ZnGePAs [P3m1, No. 156], fixed ZnPbPAs cell
functional: DFT (PBEsol)
density of states N(E) averaged over approximately EF ± 0.2 eV: 0.103 states/eV per atom

Fe2PBr [R-3m, No. 166], P = 3 GPa
functional: DFT (PBE)
remark: doubtful
density of states N(E) averaged over approximately EF ± 0.2 eV: 0.553 states/eV per atom
spin polarization around the Fermi energy: -46.75 %

Hf2Ti2VN5 [I4/mmm, No. 139]
functional: DFT (PBEsol)
density of states N(E) averaged over approximately EF ± 0.2 eV: 0.481 states/eV per atom

GaP [P63/mmc, No. 194]
functional: DFT (PBE)
density of states N(E) averaged over approximately EF ± 0.2 eV: 0.386 states/eV per atom
ΔE relative to the ZB phase: 446.8 meV per atom

C40 VSi2 [P6422, No. 181], uniaxial [11-20] strain of -4.5%, laterally clamped
functional: DFT-LDA
density of states N(E) averaged over approximately EF ± 0.2 eV: 0.576 states/eV per atom

WTiO4 [Cmmm, No. 65]
functional: PW91
density of states N(E) averaged over approximately EF ± 0.2 eV: 0.630 states/eV per atom

Ga4N2PAs [Imm2]
functional: r2SCAN+D3(BJ)
remark: doubtful
density of states N(E) averaged over approximately EF ± 0.2 eV: 0.074 states/eV per atom

WMoN [I41md], -2% uniaxial strain along [110]
functional: DFT (PBEsol)
density of states N(E) averaged over approximately EF ± 0.2 eV: 0.637 states/eV per atom
E(ε) − E(0): 6.339 meV per atom
stress along the uniaxial loading direction (positive for tension): -8.400 GPa

Cu2Al3 [P-3m1, No. 164]
functional: DFT (PBE)
density of states N(E) averaged over approximately EF ± 0.2 eV: 0.268 states/eV per atom

TaVSe5 [I4mm, No. 107]
functional: PBEsol+U
density of states N(E) averaged over approximately EF ± 0.2 eV: 0.492 states/eV per atom
spin polarization around the Fermi energy: 52.92 %
highest spin moment of any atom: 1.518 μ_B

ordered Ta0.75Nb0.25C [C2/m, No. 12], -0.8% strain applied along the [010] axis
functional: r2SCAN meta-GGA
density of states N(E) averaged over approximately EF ± 0.2 eV: 0.326 states/eV per atom
E(ε) − E(0): 1.222 meV per atom
stress along the uniaxial loading direction (positive for tension): -4.293 GPa

MnFeNi6 [P4/mmm, No. 123], under biaxial strain of -1.2% in the (001) plane
functional: DFT (PBEsol)
density of states N(E) averaged over approximately EF ± 0.2 eV: 0.764 states/eV per atom
spin polarization around the Fermi energy: -32.21 %
highest spin moment of any atom: 3.175 μ_B
E(ε) − E(0): 2.841 meV per atom
avg. in-plane stress (+ = tension): -3.624 GPa

SnCd4SeTe4 [R3m], on the lattice of SnGe4SeTe4
functional: rev-vdW-DF2
density of states N(E) averaged over approximately EF ± 0.2 eV: 0.229 states/eV per atom

AuSbSSe [Amm2, No. 38], P = 1 GPa
functional: PW91
density of states N(E) averaged over approximately EF ± 0.2 eV: 0.237 states/eV per atom
⟨vF⟩: 8.071 10⁵ m/s

RuO2 [I41/amd, No. 141]
functional: DFT (PBEsol)
density of states N(E) averaged over approximately EF ± 0.2 eV: 0.663 states/eV per atom
ΔE relative to Pa-3: 164.6 meV per atom

Ru2CoNiAl4 [Cmmm, No. 65], (001) biaxial strain, ε∥ = -3%, ε⊥ = 0
functional: DFT (PBEsol)
density of states N(E) averaged over approximately EF ± 0.2 eV: 0.465 states/eV per atom
E(ε) − E(0): 35.42 meV per atom
avg. in-plane stress (+ = tension): -16.10 GPa

orthorhombic NiGe [Pnma], +2% biaxial strain in the (001) plane
functional: DFT (PBE)
density of states N(E) averaged over approximately EF ± 0.2 eV: 0.280 states/eV per atom

hexagonal Ti3Sn
functional: DFT (PBE)
density of states N(E) averaged over approximately EF ± 0.2 eV: 1.081 states/eV per atom

TaHfCN [P3m1], on the lattice of TaNbCN
functional: DFT-LDA
density of states N(E) averaged over approximately EF ± 0.2 eV: 0.620 states/eV per atom
⟨vF⟩: 3.378 10⁵ m/s

AgIn [P4/mmm, No. 123], relaxed from Cmmm
functional: optB88-vdW
density of states N(E) averaged over approximately EF ± 0.2 eV: 0.351 states/eV per atom
⟨vF⟩: 12.99 10⁵ m/s
ΔE relative to P4/mmm: 0.24 meV per atom

Na2LaBiSb [P4/nmm]
functional: DFT (PBE)
remark: doubtful
density of states N(E) averaged over approximately EF ± 0.2 eV: 0.172 states/eV per atom

Se [Pbam]
functional: r2SCAN+D3(BJ)
remark: doubtful
density of states N(E) averaged over approximately EF ± 0.2 eV: 0.495 states/eV per atom
⟨vF⟩: 8.535 10⁵ m/s
ΔE relative to C2/m: -11.72 meV per atom

RuIr [P-6m2, No. 187]
functional: optB88-vdW
density of states N(E) averaged over approximately EF ± 0.2 eV: 0.978 states/eV per atom
⟨vF⟩: 5.108 10⁵ m/s

ZrOHCl [Pmm2, No. 25]
functional: BLYP
density of states N(E) averaged over approximately EF ± 0.2 eV: 0.683 states/eV per atom
⟨vF⟩: 1.936 10⁵ m/s